alpha-PbO2-type SnO2 in Pbcn (-1% biaxial strain parallel to (010)) was studied in DFT-LDA, where its energy relative to the unstrained cell equals 2.232 meV/atom and its mean in-plane stress, positive in tension equals -3.054 GPa.
Within DFT-LDA, Cu15Al4 in P4/mmm (+4.5% biaxial strain in the (001) plane) (remark: doubtful) is found to have an energy relative to the unstrained cell of 13.88 meV/atom.
monoclinic ordered W0.25Mo0.75O3 in Pm ([100], [001] shear strain component = +2.25%) was studied in rev-vdW-DF2, where its energy relative to the unstrained cell equals 0.785 meV/atom and its shear stress equals 0.858 GPa.
Within PET-MAD-S 1.6 (machine-learned potential), trigonal Cd3SeTe2 in P3m1 (uniaxial strain ε = -1% along [0001]) is found to have an energy relative to the unstrained cell of 0.543 meV/atom and a uniaxial stress, positive in tension of -0.496 GPa.
rhombohedral ordered Al1.5Ga0.5O3 in R-3 (+1% biaxial strain parallel to (0001)) was studied in PET-MAD-S 1.6 (machine-learned potential), where its energy relative to the unstrained cell equals 2.945 meV/atom and its mean in-plane stress, positive in tension equals 5.273 GPa.
Within PET-MAD-S 1.6 (machine-learned potential), HfTiIr2Si4 in Pm (-1% uniaxial strain along [010]) is found to have an energy relative to the unstrained cell of 0.298 meV/atom and a uniaxial stress, positive in tension of -0.644 GPa.
Within GGA-PBE, tetragonal ordered Ga0.5Al0.5Sb in P-4m2 (-1% biaxial strain parallel to (001)) is found to have an energy relative to the unstrained cell of 1.569 meV/atom and a mean in-plane stress, positive in tension of -0.815 GPa.
Within MACE-MPA-0 (machine-learned potential), orthorhombic TiGeSi in F222 (-0.5% biaxial strain parallel to (001)) is found to have an energy relative to the unstrained cell of 0.676 meV/atom and a mean in-plane stress, positive in tension of -1.450 GPa.
Within PET-OMat-S (machine-learned potential), hexagonal PtIrMn6 in P-6m2 (+0.5% biaxial strain parallel to (0001)) is found to have an energy relative to the unstrained cell of 0.681 meV/atom and a mean in-plane stress, positive in tension of 1.836 GPa.
Al6MoO12 in R-3 (+1.12% shear strain between [11-20] and [1-100]) was studied in GGA-PBEsol, where its energy relative to the unstrained cell equals 0.436 meV/atom and its shear stress equals 1.386 GPa.
orthorhombic TiSiO4 in Cmmm (-0.75% biaxial strain parallel to (001)) was studied in GGA-PBEsol, where its energy relative to the unstrained cell equals 1.674 meV/atom and its mean in-plane stress, positive in tension equals -3.532 GPa.
orthorhombic TaTiSi4 in F222 (uniaxial strain ε = +4.5% along [100]) was studied in PET-OMat-S (machine-learned potential), where its energy relative to the unstrained cell equals 24.57 meV/atom and its uniaxial stress, positive in tension equals 11.48 GPa.
orthorhombic VTiNb2O8 in Pmmm (-1.5% biaxial strain parallel to (001)) was studied in MACE-MPA-0 (machine-learned potential), where its energy relative to the unstrained cell equals 7.022 meV/atom and its mean in-plane stress, positive in tension equals -6.716 GPa.
Within PET-OMat-S (machine-learned potential), monoclinic Sn4Cu3Pt in P2/m (+2% biaxial strain parallel to (010)) is found to have an energy relative to the unstrained cell of 4.863 meV/atom and a mean in-plane stress, positive in tension of 1.843 GPa.
KNaAl2Te4 in I422 (-3% uniaxial strain along [001]) was studied in vdW-DF-cx, where its energy relative to the unstrained cell equals 5.663 meV/atom and its uniaxial stress, positive in tension equals -2.032 GPa.
rhombohedral OsNbLi2O6 in R3 (+2.4% biaxial strain parallel to (0001)) was studied in SevenNet-0 (machine-learned potential), where its energy relative to the unstrained cell equals 6.348 meV/atom and its mean in-plane stress, positive in tension equals 4.003 GPa.
Within GGA-PBEsol, a sheet of AlCl3 (+2% biaxial strain in its plane) is found to have an energy relative to the unstrained cell of 4.665 meV/atom and a mean in-plane stress, positive in tension of 0.997 N/m.
monoclinic WO3 in P21/c (+1.5% biaxial strain parallel to (001)) was studied in GGA-PBE, where its energy relative to the unstrained cell equals 2.796 meV/atom and its mean in-plane stress, positive in tension equals 1.665 GPa.
monoclinic SnCdCu2O4 in C2/m (under biaxial strain of +2% in the (001) plane, other dimensions fixed) was studied in GGA-PBEsol, where its energy relative to the unstrained cell equals 10.11 meV/atom and its mean in-plane stress, positive in tension equals 6.168 GPa.
Nb4AsP3 in Cm (+1% biaxial strain in the (001) plane) was studied in MACE-MPA-0 (machine-learned potential), where its energy relative to the unstrained cell equals 3.229 meV/atom and its mean in-plane stress, positive in tension equals 3.168 GPa.
Within SevenNet-0 (machine-learned potential), orthorhombic CdCaS2O8 in Amm2 (uniaxial strain ε = -1.2% along [100]) is found to have an energy relative to the unstrained cell of 0.718 meV/atom and a uniaxial stress, positive in tension of -1.501 GPa.
Within CHGNet 0.3.0 (machine-learned potential), rhombohedral FeBi2ScO6 in R3 (under biaxial strain of +1% in the (0001) plane, other dimensions fixed) is found to have an energy relative to the unstrained cell of 2.135 meV/atom and a mean in-plane stress, positive in tension of 2.533 GPa.
Within MACE-MPA-0 (machine-learned potential), orthorhombic In9Ni4La11 in Cmmm ([001], [010] shear strain component = +2.25%) is found to have an energy relative to the unstrained cell of 1.279 meV/atom and a shear stress of 0.661 GPa.
orthorhombic ordered MoS1.5Te0.5 in Imm2 (uniaxial strain ε = -0.8% along [100]) was studied in PBE+D3(BJ), where its energy relative to the unstrained cell equals 0.803 meV/atom and its uniaxial stress, positive in tension equals -1.547 GPa.
monoclinic GeSi2O6 in C2 (uniaxial strain ε = -1% along [001]) was studied in GGA-PBEsol, where its energy relative to the unstrained cell equals 0.415 meV/atom and its uniaxial stress, positive in tension equals -0.954 GPa.
A sheet of H2CdO2 (-2% biaxial strain in its plane) was studied in PET-OMat-S (machine-learned potential), where its energy relative to the unstrained cell equals 3.758 meV/atom and its mean in-plane stress, positive in tension equals -1.399 N/m.
trigonal ordered CuGa0.5Al0.5O2 in P-3m1 (+2.4% biaxial strain parallel to (10-10)) was studied in GGA-PBEsol, where its energy relative to the unstrained cell equals 15.49 meV/atom and its mean in-plane stress, positive in tension equals 9.532 GPa.
2H-WSe2 in P63/mmc (-3.6% biaxial strain in the (0001) plane, other dimensions held) was studied in r2SCAN+D3(BJ)-ATM, where its energy relative to the unstrained cell equals 44.11 meV/atom and its mean in-plane stress, positive in tension equals -10.17 GPa.
Within r2SCAN+D3(BJ), orthorhombic ordered W0.5Mo0.5Se2 in Pmma (+0.5% biaxial strain parallel to (001)) is found to have an energy relative to the unstrained cell of 0.401 meV/atom and a mean in-plane stress, positive in tension of 0.614 GPa.
FeB-type TiSi in Pnma (+2% uniaxial strain along [001]) was studied in PET-OMat-S (machine-learned potential), where its energy relative to the unstrained cell equals 4.714 meV/atom and its uniaxial stress, positive in tension equals 4.957 GPa.
trigonal LuYO3 in P-3m1 (-0.5% biaxial strain parallel to (0001)) was studied in PET-MAD-S 1.6 (machine-learned potential), where its energy relative to the unstrained cell equals 0.616 meV/atom and its mean in-plane stress, positive in tension equals -1.533 GPa.
hcp Co (uniaxial strain ε = +1% along [0001]) was studied in EAM (force field), where its energy relative to the unstrained cell equals 0.991 meV/atom and its uniaxial stress, positive in tension equals 2.817 GPa.